First-principles data

Q: What does r2SCAN on r2SCAN+rVV10 geometries give for a C atom (bonded to 2 H, C and Al, and to Mo of the surface; one of 3 alike) of intact adsorbed AlEt3 on uncovered (110) face of molybdenum (areal coverage of 0.89 per square nanometer) (remark: at best metastable, as a reacted form is lower)?
A: The Q$_{Bader}$ of C (ground state) is -0.71 e, the Bader charge of C with the core hole (hole charge included) is -1.34 e, the core-hole-induced increase in the adsorbate's Bader electron count (overestimates CT) is 0.70 and the highest minus lowest initial-state C 1s core-level shift (CLS) among like atoms is 0.10 eV.

Q: What does r2SCAN on r2SCAN+rVV10 geometries give for a C atom (bonded to 3 H and C; one of 4 alike) of intact adsorbed SiH3(NiPr2) on 0.25 ML O(hcp)/Ru(0001)-(2×2) (areal coverage of 0.99 per square nanometer) (remark: at best metastable, as a reacted form is lower)?
A: The Q$_{Bader}$ of C (ground state) is 0.02 e and the highest minus lowest initial-state C 1s core-level shift (CLS) among like atoms is 0.16 eV.

Task: estimate the r2SCAN on r2SCAN+rVV10 geometries result for a C atom (in a molecule with no bond to the surface; bonded to 2 H, C and P) of intact adsorbed BuPO3H2 on a-SiO$_{2}$ functionalized with OH at 4.1 groups/nm² (areal coverage of 0.69 per square nanometer) (remark: one small patch, and a learned potential made the glass; the surface is metastable, as it has a lower form).
Answer: Q$_{Bader}$ of C (ground state) -0.61 e, Bader charge of C with the core hole (hole charge included) -1.41 e and core-hole-induced increase in the adsorbate's Bader electron count (overestimates CT) 0.07

Task: estimate the r2SCAN on r2SCAN+rVV10 geometries result for a C atom (in C4F5; bonded to 2 C, and to Si of the surface) of reacted hexafluorobutadiene (split into C4F5 (on Si) and F (on Si)) on Si(100)-(2×1), with one OH and one H on each dimer, and every OH on the same side of the row (coverage 0.85 per nm²) (remark: other products may be lower).
Answer: Q$_{Bader}$ of C (ground state) -0.19 e, Bader charge of C with the core hole (hole charge included) -1.35 e and core-hole-induced increase in the adsorbate's Bader electron count (overestimates CT) 0.26

Task: estimate the r2SCAN on r2SCAN+rVV10 geometries result for a C atom (bonded to H, O and 2 C) of intact adsorbed iPrOH on a-Al$_{2}$O$_{3}$ functionalized with OH at 7.2 groups/nm² (areal coverage of 0.90 per square nanometer) (remark: one small patch, and a learned potential made the glass; the surface is metastable, as it has a lower form).
Answer: Q$_{Bader}$ of C (ground state) 0.44 e, Bader charge of C with the core hole (hole charge included) -0.61 e and core-hole-induced increase in the adsorbate's Bader electron count (overestimates CT) 0.10

Q: What does r2SCAN on r2SCAN+rVV10 geometries give for a C atom (bonded to H, 2 C and Ru; one of 4 alike) of intact adsorbed tricarbonyl(1,3-cyclohexadiene)ruthenium on OH-terminated m-HfO$_{2}$(-111) (terminal OH: 2.3 nm⁻², bridging OH: 2.3 nm⁻²) (areal coverage of 0.76 per square nanometer)?
A: The Q$_{Bader}$ of C (ground state) is -0.15 e, the Bader charge of C with the core hole (hole charge included) is -1.14 e, the core-hole-induced increase in the adsorbate's Bader electron count (overestimates CT) is 0.07 and the highest minus lowest initial-state C 1s core-level shift (CLS) among like atoms is 0.40 eV.